crystal, space group, case, method, remark, result
L12 VCo3, -, "point defect Pb_{Co}, 1 in every 24 substituted", DFT (LDA), -, density of electronic states g(E) within roughly 0.4 eV on either side of the Fermi level 0.999 states/eV per atom
Ni4RhAl5, P4/mmm, -, DFT (r2SCAN), -, density of electronic states g(E) within roughly 0.4 eV on either side of the Fermi level 0.402 states/eV per atom
Ru2GeSi, Fm-3m, "neutral Si vacancy, 32-atom cell", hybrid DFT (HSE06), -, density of electronic states g(E) within roughly 0.4 eV on either side of the Fermi level 0.210 states/eV per atom
Sr-Mg-Ag compound SrMg2Ag9, #166, "neutral point defect V_{Sr}, 48-site supercell", DFT (r2SCAN), -, density of electronic states g(E) within roughly 0.4 eV on either side of the Fermi level 0.300 states/eV per atom
strontium cobalt rhodium phosphide SrCo4RhP2, #71, -, DFT (r2SCAN), -, density of electronic states g(E) within roughly 0.4 eV on either side of the Fermi level 0.976 states/eV per atom; Voigt–Reuss–Hill shear modulus 83.35 GPa; VRH Young's modulus 210.1 GPa; SrRh5P2–SrCo5P2 mixing energy (Immm endmembers as reference) -10.01 meV per atom; Poisson's ratio (Voigt–Reuss–Hill average) 0.260; polycrystalline longitudinal sound velocity 5.912 km s⁻¹
KNi2TeSe, Cmcm, -, DFT (LDA), -, density of electronic states g(E) within roughly 0.4 eV on either side of the Fermi level 0.922 states/eV per atom
palladium silicide Pd2Si, #157, "point defect Al_{Pd} (4-fold site), 1 in every 18 substituted", DFT (r2SCAN), -, density of electronic states g(E) within roughly 0.4 eV on either side of the Fermi level 0.194 states/eV per atom
Hf-In-Sn compound Hf4InSn, #124, "point defect Ta_{Hf}, 1 in every 16 substituted", HISS, -, density of electronic states g(E) within roughly 0.4 eV on either side of the Fermi level 0.408 states/eV per atom
Ca-Au-Cu compound CaAu10Cu2, #2, "neutral point defect Cu_{Au} (10-fold site), 26-site supercell", r²SCAN+D4, -, density of electronic states g(E) within roughly 0.4 eV on either side of the Fermi level 0.264 states/eV per atom
Ni9Al3C, P4/mmm, "Pb substituting for Al (site 1 of 2), 16.7% Pb", DFT (r2SCAN), "doubtful: the average over energy may be far from the value at the Fermi level itself, and can even change the other way", density of electronic states g(E) within roughly 0.4 eV on either side of the Fermi level 0.579 states/eV per atom
LaCoPbGeSi, #44, -, DFT-PBEsol, -, density of electronic states g(E) within roughly 0.4 eV on either side of the Fermi level 0.412 states/eV per atom; Voigt–Reuss–Hill shear modulus 48.51 GPa; VRH Young's modulus 123.8 GPa; LaCoGe2Si–LaCoPb2Si mixing energy (I4mm endmembers as reference) 46.74 meV per atom; Poisson's ratio (Voigt–Reuss–Hill average) 0.276; polycrystalline longitudinal sound velocity 4.321 km s⁻¹
Sn2Cd6TeSSe6, Amm2, -, DFT-PBEsol, -, density of electronic states g(E) within roughly 0.4 eV on either side of the Fermi level 0.179 states/eV per atom; SnCd3SSe3–SnCd3TeSe3 mixing energy (I4mm endmembers as reference) -0.152 meV per atom